Computed values

SevenNet-l3i5 (machine-learned potential) gives P substituting for C (P<sub>C</sub>) (site 1 of 3) in Y<sub>4</sub>C<sub>5</sub> (space group Pbam) (1 of 20 replaced) a substitution energy of -1.8 eV.
DFT-r2SCAN predicts that P substituting for Se (P<sub>Se</sub>) (next to 4 Hg) in ordered Mg<sub>0.25</sub>Hg<sub>0.75</sub>Se<sub>0.5</sub>Te<sub>0.5</sub> (space group Pmm2) (1 of 8 replaced) has a substitution energy of 1.3 eV.
r2SCAN+D4 predicts that Cl substituting for Te (Cl<sub>Te</sub>) (site 1 of 5) in Hg<sub>5</sub>CdSeTe<sub>5</sub> (space group P1) (1 of 10 replaced) (remark: doubtful: it includes the strain energy of another functional's geometry) has a substitution energy of -0.4 eV.
DFT-HSE06 predicts that Ag substituting for Mo in Mo2C (space group P-31m) (1 in 18) has a substitution energy of 2.6 eV.
DFT-PBEsol predicts that Cd substituting for Ta (Cd<sub>Ta</sub>) in AlB2-type tantalum diboride (space group P6/mmm) (1 of 24 replaced) has a substitution energy of 4.7 eV.
DFT-HSE06 predicts that As substituting for P (As<sub>P</sub>) in LiZnPO<sub>4</sub> (lithium zinc orthophosphate) (space group I-4) (1 of 5 replaced) (remark: doubtful: it includes the strain energy of another functional's geometry) has a substitution energy of 4.4 eV.
r2SCAN-L predicts that Si substituting for P in CaAuP (space group P63/mmc) (1 in 8) has a substitution energy of 0.7 eV.
DFT-r2SCAN predicts that C substituting for As (site 1 of 4) in Ga2AlBAs4 (space group Cm) (1 in 36) (remark: doubtful) has a substitution energy of 1.7 eV.
SevenNet-l3i5+D3(BJ) (machine-learned potential) gives P substituting for In in corundum-type In2O3 (space group R-3c) (1 in 16) a substitution energy of 1.6 eV.
r2SCAN+D4 predicts that S substituting for O (S<sub>O</sub>) in TlNa<sub>2</sub>PO<sub>4</sub> (space group I-42m) (1 of 16 replaced) (remark: doubtful: it includes the strain energy of another functional's geometry) has a substitution energy of 2.6 eV.
DFT-PBEsol predicts that Ge substituting for In (Ge<sub>In</sub>) in ordered CdIn<sub>1.5</sub>Al<sub>0.5</sub>O<sub>4</sub> (space group R-3m) (1 of 6 replaced) has a substitution energy of 0.2 eV.
MACE-MPA-0 (machine-learned potential) gives Ta substituting for Y (site 2 of 2) in YInO3 (space group P63cm) (1 in 6) a substitution energy of 2.7 eV.
DFT-PBEsol predicts that S substituting for N (next to 1 Al and 3 Ga) in GaAlN2 (space group R3m) (1 in 16) has a substitution energy of 2.8 eV.
MACE-MPA-0 (machine-learned potential) predicts that Zr substituting for Bi (site 1 of 2) in Sr2Bi2O5 (space group P21/m) (1 in 8) has a substitution energy of -4.8 eV.
BEEF-vdW predicts that Fe substituting for Cr in VCr4Al (space group F-43m) (1 in 16) has a substitution energy of -0.1 eV.
AM05 gives Ge substituting for As in Cd3AsI3 (space group Pm) (1 in 4) (remark: doubtful: it includes the strain energy of another functional's geometry) a substitution energy of 1.6 eV.